DFT results

CuMgO2 in #12 by r2SCAN+U => net magnetization 0.00 μB/atom
BiCrBPTe6 in P1 by r2SCAN+rVV10 => V/N 29.2 Å3/atom
Ba2Ni3 in P-3m1, (0001) surface by r²SCAN => work function Φ 2.71 eV
Fe7Si in #200, (2 1 1) surface plane by r²SCAN => surface energy γ 2.08 J/m²
Co9Si in #74, (1 0 0) surface plane by r²SCAN => surface energy γ 2.32 J/m²
Mn3Ni2Si in #227, element: N by r²SCAN => average binding energy per N atom in the voids 1.56 eV, volumetric swelling on nitrogen uptake 1.2 %, moles of N atoms taken up per mole of host formula units 0.5, energy above competing phases after full N insertion -8 meV per atom, magnitude of the volume change per added N atom 1.8 Å³
Fe2CoPd in Fm-3m, (331) surface by r²SCAN => work function Φ 4.41 eV
Cu7Na11O12 in #8 by r2SCAN+U => maximum on-site magnetic moment 0.62 Bohr magnetons, magnetisation μ_0M 0.00 T, ferromagnetic stabilization energy relative to the lowest competing magnetic order -5 meV per magnetic atom
BaNi in P63/mmc by r²SCAN => E_f 0.02 eV atom⁻¹
Ru6Si in #11 by r²SCAN => V/N 13.3 Å3/atom
CuH in P63mc by r²SCAN => ΔE (rock salt − this phase) 138 meV per atom
V9Cr3Ni4 in P-42m by r²SCAN => B_0 189 GPa